First-principles data

compound & symmetry & case & theory & remark & result \\
\hline
amorphous form of InGaZnO$_{4}$ & - & O atom (bonded to 1 In, 2 Ga and 1 Zn; 3.66 Å from the defect) at interstitial H (charge -1; as a hydroxyl; nearest metals Ga at 2.2 Å, Zn at 2.3 Å, Ga at 2.7 Å, Ga at 2.7 Å and In at 3.0 Å) & r²SCAN & not checked against measurements; a learned potential made the glass; metals trap two of the electrons, and in HSE06 such forms are almost never as stable as charge +1; without the cell's charged background, about 0.2 eV higher per unit of positive charge; with the core hole its sign may differ & initial-state chemical shift of the O 1s binding energy from its mean in the defect-free film 0.34 eV; O 1s BE shift (initial state only, same atom, defective minus pristine) -0.08 eV \\
gas-phase dissociative ionization e⁻ + GaH2(OEt) → GaH(OEt) + H⁺ + 2 e⁻ & - & - & ωB97M-V//ωB97X-D3(BJ) & not checked against measurements & thermochemical onset at 0 K 16.81 eV \\
0°-aligned heterobilayer with a MoS$_{2}$ bottom layer, a WS$_{2}$ top layer and the stacking sequence AbA BcB & - & stacking order: bottom → top, anions: uppercase, in-plane lattices: strained to match & optB86b-vdW & not checked against measurements & VBM relative to the vacuum level above -5.602 eV; CBM energy referenced to the top-surface vacuum level -4.393 eV \\
vapor-phase ligand metathesis of B(CH$_{3}$)$_{3}$ with Zn(C$_{2}$H$_{5}$)$_{2}$ giving B(CH$_{2}$CH$_{3}$)(CH$_{3}$)$_{2}$ and Zn(C$_{2}$H$_{5}$)(CH$_{3}$) & - & - & ωB97M-V//ωB97X-D3(BJ) & not checked against measurements & relative enthalpy ΔH of the singlet TS in step 2 of 2 at 298 K (separated reactants as zero) 6.2 kJ mol⁻¹ \\
acetylacetone (enol) adsorbed on aminated monoclinic HfO2(001), with 3.8 bridging NH2 and 3.8 bridging OH per nm² & - & coverage 0.95 per nm², reacted: split into C5H7O2 (on Hf) and H (on N), 1 O-H bond opened & rev-vdW-DF2//r2SCAN+rVV10 & not checked against measurements; the surface is metastable, as it has a lower form; other products may be lower & reactive adsorption energy relative to the gas-phase molecule (negative = exothermic) -1.55 eV \\
amorphous mixed oxide of indium, gallium and zinc in the atomic proportions 1:1:2 & - & H atom (of a hydroxyl; nearest O at 0.967 and 2.74 Å; its O has Zn at 1.94 Å (which has 4 O), Zn at 2.14 Å (5 O), Zn at 2.16 Å (4 O)) at interstitial H (charge +1; as a hydroxyl; nearest metals Zn at 2.5 Å, Zn at 2.6 Å, Zn at 2.6 Å, Zn at 2.9 Å and Zn at 3.0 Å) & r²SCAN & such values missed their lab check, which had only other elements; a learned potential made the glass; includes a lasting rearrangement of the glass & ²H quadrupole coupling C_Q (eQV_zz/h) 0.299 MHz; EFG asymmetry parameter η 0.03 \\
gas-phase reaction [Ti(OH)4]2 → 2 Ti(OH)4 & - & - & PBE0-D3(BJ) & not checked against measurements & enthalpy change of dissociation at 298 K 76.6 kJ mol⁻¹; reaction entropy at a temperature of 298 K and a pressure of 1 bar 187 J/(mol K) \\
the gas-phase dissociative electron attachment e⁻ + SeH(OtBu) → Se(OtBu) + H⁻ & - & - & B2GP-PLYP-D3(BJ)//ωB97X-D3(BJ) & not checked against measurements & thermochemical onset at 0 K 2.31 eV \\
transition state of the gas-phase silylation Ir(acac)(CO)2 + SiHCl3 → Ir(SiCl3)(CO)2 + Hacac & - & singlet path, step 1 of 2; Hacac: acetylacetone (enol), acac: acetylacetonate & ωB97X-D3(BJ) & - & imaginary frequency magnitude 131 cm⁻¹; r_Ir–H (extra reactant–reactant bond) 1.91 Å; Ir-H Mayer bond order (extra bond between the reactants) 0.21; Hirshfeld partial charge summed over the first reactant's atoms 0.15 e \\
adsorbed Si$_{2}$Cl$_{6}$ on a bare α-Al$_{2}$O$_{3}$ (0001) surface & - & adsorbed without dissociation, 0.73/nm² & r2SCAN+rVV10 & at best metastable, as a reacted form is lower in r2SCAN+rVV10 & net Bader charge of the adsorbate -0.01 e; E$_{vac}$(after adsorption) − E$_{vac}$(before adsorption) -0.62 eV \\
CH$_{3}$CHCHC* on Co(0001) & - & - & r2SCAN+rVV10//rev-vdW-DF2 & the same calculation in rev-vdW-DF2 missed its lab check & formation energy w.r.t. CH$_{4}$(g) + H$_{2}$(g) 4.13 eV \\
atomic Ti adsorbed on Si/Ti-terminated C54-TiSi2(131) (axes a < b < c) & - & - & rev-vdW-DF2 & - & d(Ti_ads–Si_surf), shortest 2.36 Å; minimum Ti(ads)-Ti(surf) bond distance 2.76 Å \\
the aqueous cleavage of the Ge-O bond of GeCl3-OGeH3 (a cluster model of GeO2) by OH⁻ & - & 3 further explicit waters, etchant at 1 mol/L, associative path & ωB97M-V/SMD//B3LYP-D4 & this method missed its lab check & gas-phase electronic contribution to the activation free energy at 25 °C 67.9 kJ mol⁻¹; continuum solvation component of the Gibbs free energy barrier at 25 °C -21.4 kJ mol⁻¹; zero-point energy contribution to the Gibbs free energy of activation at 25 °C -5.7 kJ mol⁻¹; thermal enthalpy term ΔH‡_therm of the Gibbs energy of activation at 25 °C -6.4 kJ mol⁻¹; −TΔS contribution to ΔG‡ at 25 °C 14.3 kJ mol⁻¹ \\
F–Si bond cleavage in SiF* to form F* and Si* on Ni-terminated δ-Ni$_{2}$Si(100) (axis convention b < a < c) & - & - & harmonic transition-state theory on rev-vdW-DF2 & this method missed its lab check on barriers & lg(k$_{fwd}$/s⁻¹) at 200 °C 1.9; lg(k$_{fwd}$/s⁻¹) at 300 °C 3.8; lg(k$_{fwd}$/s⁻¹) at 400 °C 5.1 \\
gas-phase oxidative addition MoCp2 + H2O → MoHCp2(OH) & - & - & PBE0-D3(BJ)//ωB97X-D3(BJ) & the same calculation in ωB97M-V missed its lab check on activation energies & enthalpy barrier at 298 K with respect to the free reactants on the singlet potential energy surface 50.2 kJ mol⁻¹ \\
the reaction Ti(NH)Cl2* → Ti(HCl)NCl* on N/Ti-terminated TiN(100) & - & - & RPBE//rev-vdW-DF2 & - & reaction barrier measured from the adsorbed reactant 2.81 eV \\
gaseous VO(NH2)3⁻ & - & doublet, anion of: triamidooxovanadium & ωB97X-D3(BJ) & - & largest angle subtended at V by N and O 114 ° \\
YNiSn & Pnma & r2SCAN structure, axes b < a < c & LAK & - & areal ballistic conductance for transport normal to the (111) plane 0.475 ×10¹⁵ S/m² \\
aqueous [TaOF(OH)$_{4}$]²⁻ ion & - & octahedral, S = 0 & ωB97M-V/SMD//B3LYP-D4 with no outer waters & - & ε$_{HOMO}$ -9.704 eV; ε$_{LUMO}$ (orbital may be diffuse) 0.931 eV; implicit solvation energy -923.0 kJ mol⁻¹; electric dipole moment μ (centre-of-mass origin) 7.58 D \\
a parallel bilayer of SnS2 in AbC AbC stacking & - & sites lettered from the bottom, anions in capitals & LDA & not checked against measurements & distance from the top atomic plane of the lower layer to the bottom atomic plane of the upper layer 2.749 Å; interlayer shear mode of rigid layers 24.1 cm⁻¹; interlayer breathing mode of rigid layers 33.4 cm⁻¹ \\
gaseous RuFCl2⁺ & - & triplet, cation of: dichlorofluororuthenium & r2SCAN-D4//ωB97X-D3(BJ) & the singlet is spin-contaminated, so the true gap is probably about twice this; a ground state's spin is unsure & electronic energy of the singlet state with respect to the triplet state 0.31 eV \\
gas-phase DEA reaction POCl + e⁻ → PCl + O⁻ & - & - & CCSD(T)//ωB97X-D3(BJ) & not checked against measurements & thermochemical onset at 0 K 5.10 eV \\
gas-phase reaction SiH2Me2 → SiHMe + CH4 & - & - & r2SCAN-D4//PBE0-D3(BJ) & - & molar enthalpy of reaction, Δ_rH_m, at 298 K 237.7 kJ mol⁻¹ \\
the aqueous cleavage of the Si-O bond of Si(OH)F2-OSiH3 (a cluster model of SiO2) by H2SO4 & - & 3 further explicit waters, etchant at 1 mol/L, its parts already together, associative path & LC-ωPBE-D3(BJ)/SMD//B3LYP-D4 & this method missed its lab check & complexation free energy at 25 °C (reactant complex minus separated reactants) 19.0 kJ mol⁻¹; Gibbs free energy of the first transition state (Si-O bond formation) relative to the separated reactants at 25 °C 41.7 kJ mol⁻¹; Gibbs free energy of the first intermediate (adduct) relative to the separated reactants at 25 °C 36.5 kJ mol⁻¹; relative Gibbs energy of the adduct INT2 (25 °C, separated reactants as zero) 66.3 kJ mol⁻¹; Gibbs free energy change from the isolated reactants to transition state 3 (silicon–oxygen bond scission) at 25 °C 75.2 kJ mol⁻¹; ΔG of the product complex vs. separated reactants (25 °C) 47.1 kJ mol⁻¹ \\
non-crystalline Si$_{3}$N$_{4}$ with 4.3 surface NH$_{2}$ and 4.3 surface NH per square nanometer & - & MoO2Cl2 adsorbed on a full inhibitor layer of 2,2,6,6-tetramethyl-3,5-heptanedione (enol) (bound by Hthd + NH2* → C11H19O2* + NH3; 1.7 per nm²), surface cell area 1.16 nm² & rev-vdW-DF2//r2SCAN+rVV10 & not checked against measurements; one patch of a glass that a learned potential made; the slab has a lower form & molecular adsorption energy, E(surface + molecule) − E(surface) − E(molecule) -0.35 eV \\
TiAl & P4/mmm & S migration by the interstitial mechanism, in the fastest direction, along [001], under 1 bar of S2, as if the solution stayed dilute and no compound formed & PBEsol + harmonic transition-state theory on rescaled r2SCAN geometries and vibrations & not checked against measurements; run without spin, though r2SCAN would give the crystal moments; beyond the dilute limit, so only a formal value & base-10 logarithm of the permeability in atoms per meter per second at 100 °C 0.5; base-10 logarithm of the permeability in atoms per meter per second at 400 °C 8.3 \\
Cu & Fm-3m & O migration by the interstitial mechanism, at the highest saddle for diffusion in three dimensions, O next to 4 Cu & r²SCAN & - & lower vibrational energy ħω of O perpendicular to the migration path (host atoms fixed) 68 meV; higher vibrational energy ħω of O perpendicular to the migration path (host atoms fixed) 68 meV \\
C1 Si1 & P6$_{3}$mc, hexagonal & one Al atom replacing one Si atom at the (5,3)-type triple Shockley SF on (0001), 4H polytype, Zhdanov symbol read towards the Si-terminated face, charge state q = -1 & r2SCAN (VASP) & - & net atomic charge of Al from Bader analysis, site nearest the fault plane 2.3 e; distance from Al on the site closest to the fault plane to its nearest C neighbor 1.969 Å; off-site shift Δr(Al) at the site closest to the fault 0.00 Å; Q$_{Bader}$(Al), far from the fault 2.3 e; d$_{min}$(Al–C) far from the fault 1.972 Å; distance of the Al atom from its ideal site in the bulk-like region far from the fault 0.00 Å \\
Si3 Ti5 & P6$_{3}$/mcm, hexagonal & point defect Ni$_{\mathrm{Ti}}$, lowest-energy inequivalent site & r²SCAN & not checked against measurements; a lower electronic state may exist & defect formation energy of dissolved Ni, chemical potentials fixed by bulk Ni and bulk Ti 1.06 eV \\
the reaction cyclo[CH2CH2CH2CH2CHCH]* → cyclo[CH2CH2CH2CHCHCH]* + H* on Ru(0001) & - & - & rev-vdW-DF2 & this method missed its lab check & reaction barrier measured from the adsorbed reactant 0.10 eV; E$_{TS}$ relative to the gas-phase reactant -1.37 eV \\
H–O bond scission of OH* to H* + O* over W(110) & - & - & RPBE//rev-vdW-DF2 & - & reaction barrier measured from the adsorbed reactant 0.49 eV \\
clean InN(10-10) & - & reaction GaCl(g) → GaCl* (adsorption of a growth species), 1.61 nm² cell & r2SCAN+rVV10 & not checked against measurements & energy of adsorption (negative when energetically favourable) -2.38 eV \\